Formula & Symmetry & Theory & Bulk elastic modulus [GPa] \\
\hline
hexagonal NbB$_4$ & P6$_3$/mmc & GGA-PBEsol & 258 \\
monoclinic Au$_8$MnCu$_3$ & C2/m & GGA-PBEsol & 165 \\
monoclinic LaY$_2$Cu$_3$O$_6$ & C2/m & GGA-PBEsol & 122 \\
tetragonal Ga$_5$P$_2$Sb$_3$ & I$\bar{4}$m2 & PET-MAD-S 1.6 (machine-learned potential) & 58 \\